| Formula | Symmetry | Case | Method | Remark | Result |
|---|---|---|---|---|---|
| rutile TiO2 | - | La incorporated on the Ti sublattice (La_Ti), 25% La | HLE17 | - | net spin moment of the cell 1 μB; largest spin moment on one atom 0.756 μB |
| Ga3Fe | No. 136 | Na incorporated on the Ga sublattice (Na_Ga) (3-fold site), 1 in 24 | DFT (PBEsol) | - | net spin moment of the cell 1.999 μB; largest spin moment on one atom 1.280 μB |
| MgCrGaS4 | Imma | As substituting for S (next to 1 Cr, 2 Ga and 1 Mg), 1 in 16 | hybrid DFT (HSE06) | doubtful | net spin moment of the cell 11 μB |
| IrCs3F6 | No. 12 | neutral vacancy on the Cs sublattice (V_Cs) (9-fold site), 30-atom cell | HSE03 | doubtful | net spin moment of the cell 0.291 μB |
| Zn4P6N12Se | No. 217 | neutral vacancy on the N sublattice (V_N), 46-atom cell | DFT (r2SCAN) | - | net spin moment of the cell 1 μB; largest spin moment on one atom 0.123 μB |
| AgAlO2 | P63/mmc | Co substituting for Ag, 1 in 8 | DFT (PBEsol) | - | net spin moment of the cell 2.002 μB; largest spin moment on one atom 1.856 μB |
| Li2K2SeTe | No. 99 | P incorporated on the Te sublattice (P_Te), 1 in 4 | DFT (PBEsol) | - | net spin moment of the cell 1 μB; largest spin moment on one atom 0.429 μB |
| Sr3InCrO6 | R-3c | Cd substituting for In, 1 in 4 | DD-RSH-CAM | not the ground state | net spin moment of the cell 11 μB |
| Ga2In2As3Sb | No. 25 | neutral Sb-on-Ga antisite (Sb_Ga) (next to 2 As and 2 Sb), 32-atom cell | AM05 | - | net spin moment of the cell 0.000 μB; largest spin moment on one atom 0.000 μB |
| Al3Sc5N8 | No. 99 | neutral vacancy on the N sublattice (V_N) (site 5 of 6), 32-atom cell | rSCAN | doubtful | net spin moment of the cell 0.457 μB; largest spin moment on one atom 0.068 μB |
| VMo3Se8 | No. 187 | neutral vacancy on the Se sublattice (v_Se) (site 4 of 4), 36-atom cell | hybrid DFT (HSE06) | - | net spin moment of the cell 3.041 μB; largest spin moment on one atom 1.271 μB |
| BaH4O2Br2 | No. 15 | N incorporated on the O sublattice (N_O), 1 in 16 | EV93 | - | net spin moment of the cell 1.005 μB |